DFT (r2SCAN) gives an O atom (bonded to 3 In and 1 Ga; 3.51 Å from the defect) at interstitial H (charge +1; as a hydroxyl; nearest metals Ga at 2.5 Å, Zn at 2.6 Å, Zn at 2.7 Å, In at 2.7 Å and Zn at 3.1 Å) in amorphous InGaZnO4 (remark: not checked against measurements; a learned potential made the glass; without the cell's charged background, about 0.2 eV higher per unit of positive charge; with the core hole its sign may differ) an initial-state O 1s core-level shift (CLS) from the mean O binding energy in the defect-free film of -0.15 eV and a ΔEB(O 1s, initial state) with respect to the same site in the defect-free cell of 0.03 eV.